Calculated properties

r2SCAN+rVV10 with HSE06 band edges predicts that orthorhombic PtGe₂(101) on top of tetragonal AgAlSe₂(101) (remark: this method failed a lab check: a barrier's change between two metals on one substrate) has a Schottky barrier height for electrons of 1.08 eV and a Schottky barrier height for holes of 1.24 eV.
r2SCAN with HSE06 band edges predicts that the Re/BAs(001) metal-semiconductor junction (remark: this method failed a lab check: a barrier's change between two contacts on one III–V crystal; this method failed a lab check: a barrier's change between two nitrides or other such compounds on Si or Ge) has a Schottky barrier height for electrons of 1.20 eV and a Schottky barrier height for holes of 0.56 eV.
r2SCAN with HSE06 band edges predicts that the Pd₂Ga/SiGe(100) metal-semiconductor junction (remark: this method failed its lab check) has a Schottky barrier height for electrons of 0.74 eV and a Schottky barrier height for holes of 0.30 eV.
r2SCAN+rVV10 with HSE06 band edges gives ML WSi₂N₄ in contact with IrTe₂ (remark: this method failed a lab check: a barrier's change between two contacts, against spectra) a Schottky barrier height for electrons of 1.975 eV and a Schottky barrier height for holes of 0.719 eV.
r2SCAN+rVV10 with HSE06 band edges gives cubic ZrN(100) on top of rhombohedral FeBO₃(10-14) (remark: this method failed a lab check: a barrier's change between two metals on one substrate) a Schottky barrier height for electrons of 1.02 eV and a Schottky barrier height for holes of 2.71 eV.
r2SCAN with HSE06 band edges gives NbSi2 on Ge(111) a Schottky barrier height for electrons of 0.58 eV and a Schottky barrier height for holes of 0.07 eV.
r2SCAN with hybrid band edges gives amorphous Hf0.9Al0.1O1.95 on 4H-SiC (remark: a learned potential made the glass; this method failed a lab check: barrier for electrons) an electron barrier height of 0.652 eV.
r2SCAN with HSE06 band edges predicts that the YC₂/N-terminated diamond(111) metal-semiconductor junction (remark: this method failed its lab check) has a Schottky barrier height for electrons of 0.49 eV and a Schottky barrier height for holes of 4.80 eV.
r2SCAN+rVV10 with HSE06 band edges predicts that cubic ScAl₃(100) on top of cubic IrP₃(100) (remark: this method failed a lab check: a barrier's change between two metals on one substrate) has a Schottky barrier height for electrons of 0.73 eV and a Schottky barrier height for holes of -0.04 eV.
r2SCAN with HSE06 band edges gives Ni3Si on Si(001), with segregated Al (remark: this method failed its lab check) a Schottky barrier height for electrons of 0.58 eV and a Schottky barrier height for holes of 0.54 eV.
r2SCAN+rVV10 with HSE06 band edges gives P63/mmc Hf(0001) on I-4 ZnGa2Se4(100) (remark: this method failed a lab check: a barrier's change between two metals on one substrate) a Schottky barrier height for electrons of 1.20 eV and a Schottky barrier height for holes of 1.23 eV.
r2SCAN with HSE06 band edges predicts that ZrRu on 6H-SiC(000-1) (remark: this method failed its lab check) has a Schottky barrier height for electrons of 1.42 eV and a Schottky barrier height for holes of 1.48 eV.
r2SCAN+rVV10 with HSE06 band edges predicts that ML ZrS₂ in contact with NbN(100) (remark: this method failed a lab check: a barrier's change between two contacts, against spectra) has a Schottky barrier height for electrons of 0.325 eV and a Schottky barrier height for holes of 1.661 eV.
r2SCAN+rVV10 with HSE06 band edges gives tetragonal MoO₂(100) on top of tetragonal HgCdTe₂(100) [zincblende (110)] (remark: this method failed a lab check: a barrier's change between two metals on one substrate) a Schottky barrier height for electrons of 0.60 eV and a Schottky barrier height for holes of -0.17 eV.
r2SCAN with HSE06 band edges gives the LuSi/Si(100) metal-semiconductor junction, with interfacial Li (remark: this method failed its lab check) a Schottky barrier height for electrons of 0.29 eV and a Schottky barrier height for holes of 0.83 eV.
r2SCAN+rVV10 with HSE06 band edges predicts that tetragonal NbP(101) on top of monoclinic BaBiO₃(10-1) (remark: this method failed a lab check: a barrier's change between two metals on one substrate) has a Schottky barrier height for electrons of -0.20 eV and a Schottky barrier height for holes of 0.79 eV.